Q: What does HSE06 hybrid DFT give for titanium monoantimonide (TiSb) (P2$_{1}$3)?
A: The Hill-averaged Poisson ratio is 0.284, the longitudinal sound speed in the polycrystalline material is 5.199 km/s, the transverse elastic wave velocity in the polycrystal is 2.853 km/s and the Debye temperature from elastic constants is 353.5 K.

Q: What does WC give for Rh$_{2}$SrBa$_{3}$O$_{9}$ (P$\bar{3}$m1) (pressure: 6 GPa)?
A: The electronic DOS in a window of about ±0.4 eV centered on the Fermi energy is 0.458 states/eV per atom, the spin polarization near E$_{F}$ is -31.59 % and the highest spin magnetic moment among all atomic sites is 1.035 Bohr magnetons.

Task: estimate the r2SCAN meta-GGA result for Ir$_{2}$NiSe$_{4}$ (C2/m) (-2.4% strain along [001], no Poisson relaxation).
Answer: average nearest-neighbor distance 2.469 Å, shortest Ir–neighbor distance in the first coordination shell 2.456 Å and first-shell Ir bond distance (max.) 2.792 Å

Q: What does GGA-PBEsol give for Y2NiZn (P4/mmm)?
A: The volume is 20.2 A^3/atom.

Task: estimate the GGA-PBEsol result for BaSc2B2O7 (Cmcm).
Answer: volume 13.3 A^3/atom

In the lab, unstrained K2ReCl6 (Fm-3m) shows an ordered moment of 2.7 μB (for Re, neutron diffraction).
Task: estimate the GGA-PBEsol result for antifluorite K2ReCl6 (Fm-3m) (+3% uniaxial strain along [001]) (remark: not the ground state).
Answer: highest spin magnetic moment among all atomic sites 2.294 Bohr magnetons, energy relative to the unstrained structure 1.056 meV per atom and longitudinal stress in uniaxial tension (+) or compression (−) 0.505 GPa

Q: What does GGA-PBEsol give for SiC (P-4m2) (+1% biaxial strain in the (001) plane)?
A: The electronic DOS in a window of about ±0.2 eV centered on the Fermi energy is 0.255 states/eV per atom.

Q: What does GGA-PBEsol give for WCa$_{2}$O$_{4}$ (I4/mmm)?
A: The electronic DOS in a window of about ±0.2 eV centered on the Fermi energy is 0.363 states/eV per atom.

Q: What does GGA-PBEsol give for HfFePd6 (P4/mmm) (-0.8% biaxial strain in the (001) plane)?
A: The cell length a is 3.865 Å, the unit-cell parameter c is 7.847 Å, the calculated density is 12.37 g cm⁻³, the average nearest-neighbor distance is 2.723 Å, the shortest Hf–neighbor distance in the first coordination shell is 2.733 Å and the first-shell Hf bond distance (max.) is 2.788 Å.

Task: estimate the HSE06 hybrid DFT result for Ti4MnAu3 (P4/mmm) (on the lattice of Ti4MnCu3).
Answer: electronic DOS in a window of about ±0.2 eV centered on the Fermi energy 0.558 states/eV per atom, spin polarization near E$_{F}$ 10.76 % and highest spin magnetic moment among all atomic sites 0.939 Bohr magnetons

Task: estimate the r2SCAN+D4 result for carbon bisulfide (CS$_{2}$) (P4$_{2}$/mnm).
Answer: volume 27.1 A^3/atom

Task: estimate the HSE06 hybrid DFT result for GaIn$_{6}$N$_{7}$ (R3) (-2.4% uniaxial strain parallel to [1$\bar{1}$00]).
Answer: calculated E$_{g}$ (direct) 0.684 eV

Q: What does mBEEF give for MnMg$_{6}$As$_{2}$ (P$\bar{6}$2m) (P$\bar{6}$2m ordered phase, 42% dissimilar pairs) (remark: not the ground state; doubtful: it includes the strain energy of another functional's geometry)?
A: The E$_{form}$ is -0.19 eV atom⁻¹.

Q: What does GGA-PBEsol give for ordered Cs$_{2}$AuP$_{0.5}$Sb$_{0.5}$ (Amm2)?
A: The E$_{form}$ is -0.49 eV atom⁻¹.

Task: estimate the r2SCAN-L result for Mn$_{4}$WTi (F$\bar{4}$3m).
Answer: volume 12.4 A^3/atom

Q: What does DFT-LDA give for RbKOsO2F4 (Cm) (at 16 GPa)?
A: The calculated band gap is 1.15 eV.

Q: What does r2SCAN+D3(BJ) give for C$_{6}$H$_{11}$NO$_{2}$ (Pna2$_{1}$) (pressure: 2 GPa)?
A: The cell length a is 10.54 Å, the length of lattice vector b is 5.968 Å, the unit-cell parameter c is 9.032 Å, the calculated density is 1.510 g cm⁻³, the average nearest-neighbor distance is 1.109 Å and the shortest O–neighbor distance in the first coordination shell is 1.256 Å.

Q: What does BEEF-vdW give for TcCl$_{6}$ (P$\bar{3}$1m)?
A: The magnetic moment is 0.14 Bohr magnetons per atom.

Q: What does GGA-PBEsol give for LaCuS3 (R-3c)?
A: The volume is 18.8 A^3/atom.

Task: estimate the HSE06 hybrid DFT result for β-tantalum heminitride (-1.2% uniaxial strain parallel to [1$\bar{1}$00]).
Answer: electronic DOS in a window of about ±0.2 eV centered on the Fermi energy 0.264 states/eV per atom, energy relative to the unstrained structure 2.348 meV per atom and longitudinal stress in uniaxial tension (+) or compression (−) -4.743 GPa

Q: What does HISS give for C$_{3}$H$_{3}$BrN$_{2}$O$_{3}$ (P2$_{1}$/m) (+1% biaxial strain parallel to (001), zero out-of-plane strain)?
A: The average electron effective mass is 4.23 m_0.

Task: estimate the r2SCAN+D3(BJ) result for Ag$_{2}$CaSe$_{2}$ (P$\bar{3}$m1).
Answer: calculated E$_{g}$ (direct) 1.022 eV

Task: estimate the DFT-LDA result for Ga5N3P2 (R3m) (remark: doubtful: it includes the strain energy of another functional's geometry).
Answer: E$_{form}$ -0.47 eV atom⁻¹

Q: What does GGA-PBEsol give for ordered WMo$_{2}$Al$_{0.5}$Ga$_{0.5}$ (P1)?
A: The volume is 15.0 A^3/atom.

Q: What does r2SCAN meta-GGA give for Ni$_{3}$PdFePt$_{3}$ (P4mm)?
A: The magnetic moment is 0.89 Bohr magnetons per atom.

Task: estimate the GGA-PBEsol result for Cu$_{9}$Pd$_{2}$Pt (P4/mmm).
Answer: electronic DOS in a window of about ±0.4 eV centered on the Fermi energy 0.406 states/eV per atom

Task: estimate the GGA-PBEsol result for Pt$_{6}$Pd$_{2}$Ru (Immm).
Answer: volume 14.7 A^3/atom

Q: What does r2SCAN meta-GGA give for In2Al6Sb5As3 (P3m1) (-1% biaxial strain in the (0001) plane)?
A: The median photon energy of the optical transitions is 4.053 eV, the energy relative to the unstrained structure is 2.315 meV per atom and the average in-plane normal stress (+ tensile, − compressive) is -1.325 GPa.

Q: What does r2SCAN+D3(BJ) give for TiVSn2S8 (P2/m)?
A: The electronic DOS in a window of about ±0.4 eV centered on the Fermi energy is 0.272 states/eV per atom, the spin polarization near E$_{F}$ is 58.81 % and the highest spin magnetic moment among all atomic sites is 1.130 Bohr magnetons.

Task: estimate the PBE+U result for Tl2MnAlF7 (Imma).
Answer: highest spin magnetic moment among all atomic sites 4.690 Bohr magnetons

Q: What does PBEsol0 give for SnHgAg$_{2}$STe$_{3}$ (Cm) (-0.8% equibiaxial strain in (010)) (remark: doubtful)?
A: The calculated band gap is 0.85 eV.

Task: estimate the PET-OMAD-S (machine-learned potential) result for Ti$_{2}$YGe$_{4}$ (Immm).
Answer: E$_{form}$ -0.59 eV atom⁻¹